compound  symmetry  case  functional  result
LiFeAlH6  No. 146  reaction: emptying_H2  the RPA on a reaction (on r²SCAN's orbitals)  average H2 desorption energy for complete release (RPA) -0.11 eV per molecule
BaSrYWO6  No. 2  -  r²SCAN  formation energy from the elements -3.10 eV per atom